Q: What does ωB97X-D3(BJ) give for the gas-phase RuCl4···SiH(CH3)3 adduct formed prior to ligand exchange to RuHCl3 and SiCl(CH3)3 (spin-zero state)?
A: The d(Ru–Cl) for the bond broken by the reaction is 2.19 Å, the MBO(Ru–Cl) for the bond broken during the reaction is 1.04, the d(Si–H) for the bond broken by the reaction is 1.53 Å, the MBO(Si–H) for the bond broken during the reaction is 0.54, the r(Ru–H) for the bond made in the reaction is 1.73 Å and the MBO of the Ru–H bond that forms in the reaction is 0.34.